First-principles data

Crystal & Symmetry & Case & Method & Remark & Near-Fermi-level density of states (DOS, window half-width ≈ 0.4 eV) [states/eV per atom] & DOS spin polarization near EF [%] & Total spin magnetic moment of the cell [μB] & max. atomic spin moment ms [μB] \\
\hline
ScInMnSe₃ & Cmcm & Hg at the In position, substituted fraction x = 1/6 & GGA-PBEsol & not the ground state & 0.312 & -21.45 & 27.49 & 3.819 \\